Task: estimate the PBEsol result for N in bcc Mo (lattice diffusion) (remark: the same calculation in r2SCAN missed its lab check).
Answer: relative stability of substitutional N (energy above the lowest-energy N state there) 0.96 eV and relative energy of interstitial N, referenced to the most stable N state there 0.00 eV